Calculations on ordered Al₀.₂₅Ga₀.₇₅Sb in P-43m, No. 215 with PET-OMAD-S (machine-learned potential) yield a transverse speed of sound in a polycrystal of 2.271 km/s and an elastic Debye temperature of 245.7 K.